Calculated properties

In2Te2S [Imm2], at 600 K | r2SCAN+rVV10 | κ_L along a 1.8 W/m-K | lattice contribution to the b-axis thermal conductivity 1.2 W/m-K | phonon thermal conductivity parallel to c 0.76 W/m-K
Ag6GeO4(SeO4) [I4_1/amd, #141], at 300 K | r2SCAN | κ_L 1.0 W/m-K | isotopically pure lattice thermal conductivity 1.0 W/m-K | lattice thermal conductivity at a grain size of 100 nm 0.94 W/m-K | thermal diffusivity of the lattice 0.43 mm²/s | C_V per unit volume 2.36 MJ/(m³ K) | heat-capacity-weighted relative anharmonic linewidth (% of phonon frequency) 5.4
Zn2Sc2O5 [R3m], at 600 K | r2SCAN | κ_L 5.1 W/m-K | isotopically pure lattice thermal conductivity 5.1 W/m-K | lattice thermal conductivity at a grain size of 100 nm 4.1 W/m-K | thermal diffusivity of the lattice 1.6 mm²/s | C_V per unit volume 3.18 MJ/(m³ K) | heat-capacity-weighted relative anharmonic linewidth (% of phonon frequency) 6.1
CsSmCdTe3 [Cmcm, #63], at 300 K | r2SCAN+rVV10 | κ_L 0.94 W/m-K | isotopically pure lattice thermal conductivity 0.95 W/m-K | lattice thermal conductivity at a grain size of 100 nm 0.77 W/m-K | thermal diffusivity of the lattice 0.87 mm²/s | C_V per unit volume 1.08 MJ/(m³ K) | heat-capacity-weighted relative anharmonic linewidth (% of phonon frequency) 2.3
CaSnTeO6 [P312], at 300 K | r2SCAN | κ_L along a 13 W/m-K | lattice contribution to the b-axis thermal conductivity 13 W/m-K | phonon thermal conductivity parallel to c 5.2 W/m-K
HfTeO5 [C2/c, #15], at 300 K | r2SCAN | κ_L 13 W/m-K | isotopically pure lattice thermal conductivity 13 W/m-K | lattice thermal conductivity at a grain size of 100 nm 8.3 W/m-K | thermal diffusivity of the lattice 5.1 mm²/s | C_V per unit volume 2.44 MJ/(m³ K) | heat-capacity-weighted relative anharmonic linewidth (% of phonon frequency) 1.5
InIrO4 [P2/c, #13], at 600 K | r2SCAN | κ_L along a 5.4 W/m-K | lattice contribution to the b-axis thermal conductivity 5.1 W/m-K | phonon thermal conductivity parallel to c 8.0 W/m-K
Rb3AuSi4 [Pmmn], at 300 K | r2SCAN | κ_L 0.63 W/m-K | isotopically pure lattice thermal conductivity 0.63 W/m-K | lattice thermal conductivity at a grain size of 100 nm 0.50 W/m-K | thermal diffusivity of the lattice 0.52 mm²/s | C_V per unit volume 1.20 MJ/(m³ K) | heat-capacity-weighted relative anharmonic linewidth (% of phonon frequency) 4.5